Calculated properties

With r2SCAN+rVV10 shifted to the HSE06 gap, we obtain for Be1 K2 Mg1 P2 (space group Ibam) an a-axis refractive index at 589 nm of 2.74, an index of refraction along b at a wavelength of 589 nm of 2.62 and a RI at 589 nm (along c) of 2.74.
Calculations on O8 Se2 V1 Y1 (space group Aem2) with r2SCAN shifted to the HSE06 gap yield an a-axis refractive index at 589 nm of 2.06, an index of refraction along b at a wavelength of 589 nm of 2.51 and a RI at 589 nm (along c) of 2.09.
Calculations on Fe2 Nb1 O24 P6 Ti3 (space group P1) with r2SCAN+U shifted to the HSE06 gap yield a refractive index (589 nm, 32° from c) of 1.71, a refractive index at 589 nm in a direction 53° from the a axis of 1.75 and a refractive index (589 nm, 58° from c) of 1.77.
Calculations on CsRbSnS3 (space group C2/m) with r2SCAN+rVV10 shifted to the HSE06 gap yield an index of refraction along b at a wavelength of 589 nm of 1.97, a principal refractive index at 589 nm (axis close to the bc-plane normal) of 2.08 and a refractive index (589 nm, 10° from c) of 2.09.
With r2SCAN shifted to the HSE06 gap, we obtain for LaTa3O9 (space group P21/m) a refractive index (589 nm, 14° from c) of 2.10, a refractive index at 589 nm in a direction 16° from the a axis of 2.19 and an index of refraction along b at a wavelength of 589 nm of 2.23.
With r2SCAN shifted to the HSE06 gap, we obtain for Cd1 H6 Na2 Os1 (space group P-3m1) an ordinary refractive index at 589 nm of 1.85 and a RI at 589 nm (along c) of 2.22.
With r2SCAN+rVV10 shifted to the HSE06 gap, we obtain for CmBr₂Cl (space group Pm) an a-axis refractive index at 589 nm of 2.05, a refractive index along c* at a wavelength of 589 nm of 2.07 and an index of refraction along b at a wavelength of 589 nm of 2.11.
With r2SCAN shifted to the HSE06 gap, we obtain for Ag3 S4 U1 (space group P2/c) a refractive index (589 nm, 8° from c) of 2.96, an index of refraction along b at a wavelength of 589 nm of 3.21 and a principal refractive index at 589 nm (axis close to the bc-plane normal) of 3.21.
Calculations on C₇H₇N₅ (space group P2₁/c) with r2SCAN+rVV10 shifted to the HSE06 gap yield an a-axis refractive index at 589 nm of 1.59, an index of refraction along b at a wavelength of 589 nm of 1.96 and a refractive index along c* at a wavelength of 589 nm of 2.01.
Calculations on CoGa2TeO8 (space group Cmmm) with r2SCAN+U shifted to the HSE06 gap yield an a-axis refractive index at 589 nm of 2.79, an index of refraction along b at a wavelength of 589 nm of 2.21 and a RI at 589 nm (along c) of 2.43.
Calculations on Br1 Cs4 F1 S1 (space group P2₁/m) with r2SCAN+rVV10 shifted to the HSE06 gap yield an index of refraction along b at a wavelength of 589 nm of 1.78, a refractive index at 589 nm in a direction 34° from the a axis of 1.81 and a refractive index (589 nm, 54° from c) of 1.83.
Calculations on Al1 F6 In1 Mg1 (space group P312) with r2SCAN shifted to the HSE06 gap yield an ordinary refractive index at 589 nm of 1.58 and a RI at 589 nm (along c) of 1.55.
With r2SCAN+rVV10 shifted to the HSE06 gap, we obtain for Cl6 Rb4 Sr1 (space group R-3c) an ordinary refractive index at 589 nm of 1.60 and a RI at 589 nm (along c) of 1.61.
Calculations on KAgCeCl6 (space group P-31c) with r2SCAN+rVV10 shifted to the HSE06 gap yield an ordinary refractive index at 589 nm of 2.49 and a RI at 589 nm (along c) of 1.90.
Calculations on Rb4TlBr5 (space group I4/m) with r2SCAN shifted to the HSE06 gap+SOC yield an ordinary refractive index at 589 nm of 1.76 and a RI at 589 nm (along c) of 1.79.
Calculations on C16H12MnN8 (space group C2/c) with r2SCAN+rVV10 shifted to the HSE06 gap yield a RI at 589 nm (along c) of 1.66, an index of refraction along b at a wavelength of 589 nm of 1.67 and an index of refraction for 589 nm light polarized perpendicular to the bc-plane of 1.88.